Computed values

Task: estimate the rev-vdW-DF2 result for dissociation of adsorbed AlClF2 into AlClF* and F* on Al-terminated NiAl(100).
Answer: length of the breaking Al-F bond in the transition state 3.12 angstrom, ν_imag of the transition state (magnitude, slab frozen) 43 1/cm, net adsorbate charge at the transition state from Bader analysis -1.66 e and zero-point energy contribution to the forward activation barrier -0.02 eV